Calculated properties

Calculations on a Ni antisite on the Al site (Ni_Al) in NiAl (nickel monoaluminide) (Pm-3m, cubic) with r2SCAN yield a relaxation volume (108-site supercell) of -3.2 Å³ and a Bader charge of the antisite Ni atom of -0.21 e.

Calculations on the gas-phase reaction GaH3(NH2Me) → GaH3 + MeNH2 with a collision-limit estimate on r2SCAN-D4//PBE0-D3(BJ) (remark: not checked against measurements) yield a log10 of an upper bound on the high-pressure rate constant in s⁻¹ (200 °C) of 5.7, a log10 of an upper bound on the high-pressure rate constant in s⁻¹ (300 °C) of 7.6 and a log10 of an upper bound on the high-pressure rate constant in s⁻¹ (400 °C) of 9.0.

Calculations on polar orthorhombic Hf0.5Zr0.5O2 (space group 29) with cation-site Sr at 6.25% and compensating O vacancies on 3.12% of the O sublattice ((001) film with εxx = εyy = -2% in the film plane, one quasirandom Hf15Zr15Sr2O62 supercell, monodomain, index 1 for the long axis, index 3 for the polarization direction relative to fluorite) with LDA (remark: not checked against measurements) yield a piezoelectric constant e31 of -0.32 C/m², a piezoelectric constant e32 of -2.05 C/m², a piezoelectric constant e15 of 0.06 C/m² and a piezoelectric constant e24 of 0.67 C/m².

Calculations on the reaction OH* + EtSH → SEt* + H2O (EtSH = ethanethiol) on a-Al2O3 slab with 7.2 surface OH per nm² (1.11 nm² of surface per supercell) with optB88-vdW//r2SCAN+rVV10 (remark: not checked against measurements; one patch of a glass that a learned potential made; other bonds change too; the slab has a lower form) yield a reaction energy (from the separated reactants to the adsorbed products) of -0.09 eV, a reaction energy (from the separated reactants to the separated products) of 0.94 eV and a desorption energy of the gaseous product of 1.03 eV.

Calculations on an isolated slab with 8 metal-atom layers built from bulk P42/nmc HfO2 in the (112) orientation (HF adsorbed on both surfaces at 1 per 36 Å² each, indexed to lattice parameters 3.6, 3.6 and 5.2 Å) with HSE06 on r2SCAN+rVV10 geometries (remark: this method missed its lab check; it may have no barrier to the lower form; sensitive to the arrangement of H; only metastable; the k-mesh can miss a band edge) yield an ionisation energy (from the bulk band edge, mean of both faces) of 9.55 eV.

Calculations on SiClI_ads → SiCl_ads + I_ads on silicon-terminated Mo3Si(110) with harmonic transition-state theory on r2SCAN+rVV10//rev-vdW-DF2 (remark: the same calculation in rev-vdW-DF2 missed its lab check on barriers) yield a log10 of the forward rate constant in s⁻¹ (200 °C) of 10.8, a log10 of the forward rate constant in s⁻¹ (300 °C) of 11.2, a log10 of the forward rate constant in s⁻¹ (400 °C) of 11.4 and a log10 of the backward rate constant in s⁻¹ (300 °C, per site at unit coverages) of 9.4.

Calculations on a gallium–nitrogen divacancy (V_Ga–V_N) in alpha-gallium mononitride (energetically preferred configuration in each charge state) with r2SCAN (remark: not checked against measurements) yield a transition level above valence band (0/-1) of 0.65 eV, a pressure coefficient of the transition level's height above the valence band (0/-1) of -63 meV/GPa and a pressure coefficient of the transition level's depth below the conduction band (0/-1) of 99 meV/GPa.

With scalar-relativistic LDA, we obtain for a two-atom system of uncharged N and In in free space (spin-polarized (unrestricted), lowest state found) (remark: unlike r2SCAN's) a net number of unpaired spins (1.6 Å apart) of 0.00.

Calculations on the etch step (*Ge)GeF3 + HF(g) → *GeH + GeF4(g) (HF breaking the last Ge-Ge back bond; once the site has reacted with 2 F2) on (100)-(2×1) Si0.5Ge0.5 with one F on each dimer atom (periodic surface cell, 1.22 nm² in area) with r2SCAN+rVV10 (remark: one random arrangement of the alloy) yield a length of the new Ge-H bond in the product of 1.52 Å.

With RPBE on PBEsol geometries, we obtain for iron replacing molybdenum at the pure screw (1/2)⟨111⟩ dislocation in Mo (molybdenum) (Im-3m, cubic) (Burgers vector b = 1/2⟨111⟩, ξ = ⟨111⟩, linear defect density of 1 per 8.1 Å) (remark: the same calculation in r2SCAN missed its lab check in other metals) a binding energy to the dislocation (positive if they attract) of 0.42 eV.

Calculations on an O atom (bonded to 2 Ga and 1 Zn; 2.85 Å from the defect) at an O vacancy holding two H (charge 0; as two H on metals; the missing O was bonded to 1 Ga and 2 Zn; nearest metals Zn at 1.5 Å, Zn at 2.7 Å, Zn at 2.8 Å, Zn at 3.5 Å and Ga at 3.5 Å) in amorphous InGaZnO4 (a-InGaZnO4) with HSE06 on r2SCAN geometries (remark: such values missed their lab check; a learned potential made the glass; the structure isn't a minimum in HSE06; includes a lasting rearrangement of the glass) yield a quadrupole coupling C_Q of ¹⁷O of 5.46 MHz.

With ωB97M-V/SMD//B3LYP-D4, we obtain for rupture of the silicon–oxygen bond of the low-k organosilicate model compound Si(CH3)2(OH)-OSiH3 by the F⁻ anion in an aqueous medium (1 M etchant, 3 more waters treated explicitly, associative channel) (remark: this method missed its lab check) a gas-phase electronic part of the Gibbs energy barrier at 25 °C of -78.4 kJ/mol, a continuum solvation part of the Gibbs energy barrier at 25 °C of 78.2 kJ/mol, a zero-point part of the Gibbs energy barrier at 25 °C of 15.0 kJ/mol, a thermal enthalpy part of the Gibbs energy barrier at 25 °C of -5.5 kJ/mol and an entropic (-TΔS) part of the Gibbs energy barrier at 25 °C of 68.1 kJ/mol.

With LAK on r2SCAN geometries, we obtain for an O atom (bonded to 4 In; 2.67 Å from the defect) at interstitial H (charge -1; as H on metal; nearest metals In at 1.9 Å, In at 2.0 Å, Ga at 2.8 Å, Ga at 3.2 Å and In at 3.4 Å) in amorphous In-Ga mixed oxide with a molar In-to-Ga ratio of 3:1 (remark: such values missed their lab check; a learned potential made the glass; usually not the lowest form at this charge) a quadrupole coupling C_Q of ¹⁷O of 2.26 MHz.

With r2SCAN+rVV10//rev-vdW-DF2, we obtain for the reaction CH* → C* + H* on Si-terminated ZrSi2(021) (axes c < a < b) (remark: not checked against measurements) a reaction energy (each species adsorbed separately) of 0.07 eV.

With rev-vdW-DF2, we obtain for interstitial F in the subsurface of Si-terminated CoSi2(111) (least strongly bound atom of the F adlayer (4.0 nm⁻², 2 per cell), lowest-energy site at a depth of 2.58 to 5.16 Å, other adatoms remaining on the surface) (remark: this method missed its lab check on pure metals; the thin clean slab is slightly more stable with its upper planes slid; a whole plane shifted sideways, so it may depend on the slab's size) an energy relative to F on the surface of 3.75 eV.

With RPBE, we obtain for interstitial C at the asymmetric 86° grain boundary (8 -9 1 5)/(4 -3 -1 -15) in hcp Ru (site ranked 71 of 84 from the most stable by a learned potential, 0.97 solute atoms per nm²) (remark: not checked against measurements) a segregation energy from its most stable site in bulk Ru (negative if bound) of -0.24 eV.

With r2SCAN+rVV10//rev-vdW-DF2, we obtain for HCl_ads → Cl_ads + H_ads on the (211) surface of rhodium (remark: the same calculation in rev-vdW-DF2 missed its lab check; no saddle, as the path falls straight to the products; the slab's lower magnetic state isn't used; a reactant or product has no intact minimum) an energy of the proposed path's top relative to the gas-phase reactant of -0.58 eV.

Calculations on SiHF_ads → SiH_ads + F_ads on silicon-terminated TaSi2(10-12) with RPBE//rev-vdW-DF2 (remark: the surface itself rearranges) yield an activation barrier from the adsorbed reactant of 0.67 eV.

With CCSD(T)//ωB97X-D3(BJ), we obtain for the gas-phase dissociative ionization e⁻ + MoCl(OMe) → MoCl⁺ + OCH3 + 2 e⁻ (remark: not checked against measurements) a thermochemical threshold energy at 0 K of 11.81 eV.

With HISS, we obtain for As on Si's site next to C on Si's site in diamond cubic Si (Fd-3m) (net spin 1 μB at charge 0 and 0 μB at charge -1) (remark: the pair isn't bound at some charges; such values missed their lab check) a relaxation energy (charge 0, from the geometry of charge -1) of 0.17 eV, a Huang Rhys factor (charge 0, from the geometry of charge -1) of 5.0, an effective phonon energy (charge 0, along the 0/-1 configuration coordinate) of 34 meV, a relaxation energy (charge -1, from the geometry of charge 0) of 0.17 eV, a Huang Rhys factor (charge -1, from the geometry of charge 0) of 4.7 and an effective phonon energy (charge -1, along the 0/-1 configuration coordinate) of 35 meV.

With ωB97M-V//ωB97X-D3(BJ), we obtain for the gas-phase ion-pair process e⁻ + TiCl2(NH2)2 → TiCl2(NH2)⁺ + NH2⁻ + e⁻ (remark: not checked against measurements) a thermochemical threshold energy at 0 K of 10.86 eV.

Calculations on a free-standing ZrO2 slab (parent phase: antipolar orthorhombic Pbca, orientation: (100), cation layers: 6) (1 oxygen per 27 Å² of each face exchanged for 2 chlorine apiece, indices for lattice parameters 10.1, 5.3 and 5.1 Å) with r2SCAN+rVV10 (remark: the same calculation in HSE06 missed its lab check; the k-mesh can miss a band edge) yield an ionisation energy (from the bulk band edge, mean of both faces) of 9.03 eV.

Calculations on Si on Ti's site next to a vacancy of Ti in anatase TiO2 (I41/amd) (in the lowest form on its migration path) with r2SCAN (remark: a rival form or path lies close; an unsure charge correction; not checked against measurements) yield a relaxation volume (charge -4, Fermi level at the valence band top) of -5.0 Å³ and a relaxation volume (charge -4, Fermi level at the conduction band bottom) of -2.8 Å³.

Calculations on the displacement of 2 H2O from [Cd(H2O)7]²⁺(aq) by CH2N5⁻(aq) to form [Cd(CH2N5)(H2O)5]⁺(aq) (ligand, in any protonation state: 5-aminotetrazolate) with PBE0-D3(BJ)/SMD//B3LYP-D4 with no outer waters (remark: the same calculation in ωB97M-V/SMD missed its lab check; the method's mean absolute error on like measurements is 8.8 log units) yield a log10 of the binding constant at 25 °C of 7.0.

With CCSD(T)//ωB97X-D3(BJ), we obtain for gaseous GeH3(SiH3) (name: (silyl)germane) a vertical ionization energy of 10.53 eV.

Calculations on wurtzite AlN with O on 6.25% of the anion sites and compensating vacancies on 2.08% of the cation sites ((0001) film at 0% biaxial strain, Al47N45O3 cell) with r2SCAN (remark: not checked against measurements) yield a static permittivity perpendicular to c (at fixed strain) of 7.57 and a static permittivity along c (at fixed strain) of 9.23.

Calculations on the etch step *Al + *OH + HF(g) → *Al-F + H2O(g) (HF turning OH into H2O) on AlN(10-10), with one OH on each top Al and one H on each top N (0.93 nm² cell) with transition-state theory on HSE06-D3(BJ)//r2SCAN+rVV10 (remark: not checked against measurements; the surface is metastable, as it has a lower form) yield a log10 of the rate of crossing the barrier in s⁻¹ (from the gas at 1 Torr, per free site, 600 °C) of 3.9, a log10 of the rate constant of crossing the barrier in s⁻¹ (from the adsorbed state, 25 °C) of 6.6, a log10 of the rate constant of crossing the barrier in s⁻¹ (from the adsorbed state, 250 °C) of 9.0 and a log10 of the rate constant of crossing the barrier in s⁻¹ (from the adsorbed state, 600 °C) of 10.3.

Calculations on Ge-site Al at the (111) ISF in Ge (germanium) (Fd-3m, cubic) (defect charge 0, associated charge carrier included, high-doping limit) with r2SCAN (VASP) (remark: not checked against measurements) yield a segregation energy (on the site nearest the fault plane, negative if bound) of -0.052 eV.

With a collision-limit estimate on r2SCAN-D4//PBE0-D3(BJ), we obtain for the gas-phase reaction Hf(NEt2)(OMe)3 → Hf(NEt2)(OMe)2 + OMe (remark: not checked against measurements) a log10 of an upper bound on the high-pressure rate constant in s⁻¹ (200 °C) of -31.8, a log10 of an upper bound on the high-pressure rate constant in s⁻¹ (300 °C) of -22.9 and a log10 of an upper bound on the high-pressure rate constant in s⁻¹ (400 °C) of -16.6.

With HSE06, we obtain for a F–H defect pair (F_O–H_i) in α-quartz silicon(IV) oxide (charge -1, spin 1/2, about C1 symmetry, nucleus: Si with 3 O at 1.64 to 1.66 Å, 1 H at 1.82 Å and 1 Si at 2.58 Å, with the most spin) (remark: this charge is never the stable one; the isotropic part lacks core polarization) a principal ²⁹Si hyperfine value (smallest in size) of -737 MHz, a principal ²⁹Si hyperfine value (middle in size) of -745 MHz and a principal ²⁹Si hyperfine value (largest in size) of -854 MHz.

With HSE06 on r2SCAN geometries, we obtain for an In atom (with a share of the trapped electrons; neighbours O at 2.11, 2.15, 2.27 and 2.45 Å; nearest metal Ga at 2.71 Å; 1.77 Å from the defect) at an O vacancy holding one H (charge -1; as H on metal; the missing O was bonded to 1 In, 1 Ga and 1 Zn; nearest metals Ga at 1.4 Å, In at 1.8 Å, Zn at 2.2 Å, In at 3.2 Å and Zn at 3.3 Å) in amorphous In-Ga-Zn oxide (In:Ga:Zn = 4:2:3) (remark: such values missed their lab check, which had only other elements; a learned potential made the glass; it may ionize in a larger cell; metals trap two of the electrons, and in HSE06 such forms are almost never as stable as charge +1) a quadrupole coupling C_Q of ¹¹⁵In of -416 MHz and a field-gradient asymmetry η of 0.21.

Calculations on the aqueous equilibrium [AsO2(OH)2]⁻ + C6H6O2 ⇌ [As(C6H4O2)(OH)4]⁻ (ligand, in any protonation state: catecholate) with PBE0-D3(BJ)/SMD//B3LYP-D4 with no outer waters (remark: not checked against measurements, and ωB97M-V/SMD's mean absolute error on binding constants is 8.1 log units) yield a log10 of the equilibrium constant at 25 °C of -0.8.